Computed values

| crystal | method | remark | electron barrier height [eV] | hole barrier height [eV] |
|---|---|---|---|---|
| Pbam PbZrO3 (001) with a Fm-3m TbTe (100) overlayer | r2SCAN+rVV10 with HSE06 band edges | this method failed a lab check: a barrier's change between two metals on one substrate; 4f levels left out | 0.194 | 3.34 |